Simulation summary

| Compound | Space group | System | Theory | Result |
|---|---|---|---|---|
| Ta2W2Mo | I4mm, tetragonal | - | DFT-PBEsol | elastic stiffness c33 440.2 GPa; elastic stiffness c44 99.06 GPa; unscreened plasma energy averaged over polarisation directions 7.207 eV; ab-plane unscreened plasma frequency 7.529 eV; Drude plasma frequency for light polarized along c 6.516 eV; bulk resistivity × MFP, directional mean 8.190 10⁻¹⁶ Ω m² |
| Ba2InO3Br | P4/nmm | -2% biaxial strain in the (001) plane | r²SCAN+D3(BJ) | volume 20 A^3/atom |
| CsSnTlCl6 | P312 | - | DFT-r2SCAN | D_calc 3.279 g/cm³; mean distance to the closest neighbouring atom 2.743 Å; lattice parameter a 7.196 Å; cell length c 7.553 Å; mean distance d_avg of the 6 nearest atoms from the Sn site 2.852 Å |
| NbZn2Ga | P4/mmm, tetragonal | uniaxial strain ∥ [100]: -1.5% | DFT-HSE06 | computed band-gap energy 0.0 eV |
| LaScSe2O2 | Aea2, orthorhombic | - | DFT-r2SCAN | volume 19 A^3/atom |
| Cu2SiS3 | Cmc2_1, orthorhombic | +2.25% biaxial (010) strain at constant perpendicular cell length | DFT-PBEsol | softest optical mode frequency at q = 0 (negative if unstable) 70.00 cm^-1 |
| RbMgH2F | P4/mmm, tetragonal | uniaxial strain ∥ [110]: +2.25% | DFT-r2SCAN | E_strained − E_unstrained 1.765 meV/atom; axial stress under uniaxial loading (tensile positive) 1.803 GPa |
| Ti2MoTe6 | C2/m, monoclinic | - | r²SCAN+rVV10 | formation energy per atom -0.6 eV per atom |